At the r²SCAN level, BaV2O6 (P2_1/c) shows an ε_inf of 4.93, a phonon contribution to the static permittivity of 32.1, a refractive index n of 2.22, an optical birefringence of 0.405, an electronic zero-frequency reflectivity R(0) of 0.144 and an electronic part of the polarisability (αel) of 16.2 Å³ per formula unit.
According to r²SCAN and PBEsol+U, MgInCrS4 (Imma) has an ε_inf of 7.22, a phonon contribution to the static permittivity of 4.42, a refractive index n of 2.69, an optical birefringence of 0.148, an electronic zero-frequency reflectivity R(0) of 0.209 and an electronic part of the polarisability (αel) of 23.3 Å³ per formula unit.
According to HSE06, MnAl2TeO8 (Cmmm) has an ε_inf of 4.45, a refractive index n of 2.11, an optical birefringence of 0.307, an electronic zero-frequency reflectivity R(0) of 0.127 and an electronic part of the polarisability (αel) of 14.7 Å³ per formula unit.
According to r²SCAN+U and HSE06, CuFeTeO6 (P4_2nm) has an ε_inf of 7.35, a phonon contribution to the static permittivity of 9.68, a refractive index n of 2.71, an optical birefringence of 0.259, an electronic zero-frequency reflectivity R(0) of 0.213 and an electronic part of the polarisability (αel) of 15.4 Å³ per formula unit.
At the r²SCAN level, Pb3Zr2TiO9 (P3m1) shows an ε_inf of 5.87, a phonon contribution to the static permittivity of 95.3, a refractive index n of 2.42, an optical birefringence of 0.084, an electronic zero-frequency reflectivity R(0) of 0.173 and an electronic part of the polarisability (αel) of 30.9 Å³ per formula unit.
At the r²SCAN level, RbNa2BO3 (Pmmn) shows an ε_inf of 2.50, a phonon contribution to the static permittivity of 3.95, a refractive index n of 1.58, an optical birefringence of 0.049, an electronic zero-frequency reflectivity R(0) of 0.051 and an electronic part of the polarisability (αel) of 7.58 Å³ per formula unit.
At the HSE06 level, Zn3GaB6PO12 (R3m) shows an ε_inf of 3.38, a refractive index n of 1.84, an optical birefringence of 0.019, an electronic zero-frequency reflectivity R(0) of 0.087 and an electronic part of the polarisability (αel) of 23.4 Å³ per formula unit.
According to r²SCAN and r²SCAN+rVV10, SnN2Se2 (C2/m) has an ε_inf of 5.33, a phonon contribution to the static permittivity of 4.34, a refractive index n of 2.31, an optical birefringence of 0.828, an electronic zero-frequency reflectivity R(0) of 0.156 and an electronic part of the polarisability (αel) of 17.4 Å³ per formula unit.
At the HSE06 level, AuSbS2 (C2/c) shows an ε_inf of 7.28, a refractive index n of 2.70, an optical birefringence of 0.236, an electronic zero-frequency reflectivity R(0) of 0.211 and an electronic part of the polarisability (αel) of 16.2 Å³ per formula unit.
At the r²SCAN and r²SCAN+rVV10 level, LiAsF6·3H2O (P6_3mc) shows an ε_inf of 2.01, a phonon contribution to the static permittivity of 3.89, a refractive index n of 1.42, an optical birefringence of 0.024, an electronic zero-frequency reflectivity R(0) of 0.030 and an electronic part of the polarisability (αel) of 9.43 Å³ per formula unit.
According to HSE06, CaGa4O7 (C2/c) has an ε_inf of 3.00, a refractive index n of 1.73, an optical birefringence of 0.041, an electronic zero-frequency reflectivity R(0) of 0.072 and an electronic part of the polarisability (αel) of 15.5 Å³ per formula unit.
According to r²SCAN and r²SCAN+rVV10, C8H10K4O13 (C2) has an ε_inf of 2.36, a refractive index n of 1.54, an optical birefringence of 0.043, an electronic zero-frequency reflectivity R(0) of 0.045, an electronic part of the polarisability (αel) of 28.0 Å³ per formula unit and a max. polar LO freq. of 3485 cm⁻¹.